Simulation summary

compound & space group & system & functional & remark & result \\
\hline
monoclinic Cd$_{4}$Rh$_{7}$PdBa$_{4}$ & No. 8 & - & r2SCAN & - & mean atomic volume 25.6 Å^3/atom \\
TiZnBi & I4/mmm & (100) surface, 12.5 Å film & r2SCAN & - & E$_{surf}$ 1.11 J/m^2 \\
rhombohedral MoMgF$_{6}$ & No. 148 & - & PBEsol & doubtful: the average over energy may be far from the value at the Fermi level itself, and can even change the other way & mean density of states in a window of roughly ±0.4 eV centred on E$_{F}$ 0.503 states/eV per atom \\
ZnTa$_{8}$ & - & (110) surface slab, about 14 Å thick & HISS & - & mean density of states in a window of roughly ±0.2 eV centred on E$_{F}$ 0.721 states/eV per atom \\
triclinic TaTe$_{4}$I & No. 2 & 2D form, 1 layer & TASK & - & VBM depth below vacuum 5.20 eV \\
(100)-oriented tetragonal Al$_{2}$Zr$_{3}$ surface & No. 136 & 3.8 Å film & vdW-DF2 & doubtful: it includes the strain energy of another functional's geometry & E$_{surf}$ 1.63 J/m^2 \\
LaAlGeO5 & C2/c & neutral O vacancy (next to 1 Ge), vs. pure elements, 48 atoms/cell & r2SCAN & - & defect formation enthalpy ΔH$_{f}$ 3.80 eV \\
tetragonal AgPd$_{2}$W & No. 123 & - & HISS & - & mean density of states in a window of roughly ±0.4 eV centred on E$_{F}$ 0.395 states/eV per atom; shear modulus (VRH average) 71.39 GPa; Young's modulus E in the Hill approximation 189.0 GPa; second-order elastic constant C$_{11}$ 355.8 GPa; second-order elastic constant C$_{12}$ 80.46 GPa; second-order elastic constant C$_{13}$ 132.4 GPa \\
YbRu2Si2 & - & (100) film, about 8 Å thick, with Au for the outermost Ru & HSE06 & - & calculated E$_{gap}$ 0.00 eV \\
NaGaAs & C2/m & (001) surface, 7.1 Å film & HISS & - & calculated E$_{gap}$ 1.26 eV \\
tetragonal Bi$_{2}$NiTi$_{4}$ & No. 140 & - & BEEF-vdW & doubtful: it includes the strain energy of another functional's geometry & enthalpy of formation -0.24 eV/atom \\
infinite-layer CuCaO$_{2}$ & - & Sn incorporated on the Cu sublattice, 1 in 8 & r2SCAN & doubtful & energy of substitution -0.19 eV \\
Ru3Ga2Al & - & (010) film, about 13 Å thick ({110} on the underlying cubic axes) & HSE06 & - & mean density of states in a window of roughly ±0.2 eV centred on E$_{F}$ 0.724 states/eV per atom \\
orthorhombic Al$_{4}$Ir$_{3}$Ru$_{3}$Ti$_{2}$ & No. 44 & Rh incorporated on the Ir sublattice (next to 6 Al, 4 Ir, 2 Ru and 2 Ti), 1 in 6 & LDA & doubtful: it includes the strain energy of another functional's geometry & energy of substitution -0.11 eV \\
(010)-oriented monoclinic In$_{2}$Te surface & No. 12 & 10.9 Å film & optB88-vdW & - & work function Φ 4.29 eV \\
tetragonal ZnFe$_{6}$Ge & No. 123 & - & PBEsol & - & calculated E$_{gap}$ 0.00 eV \\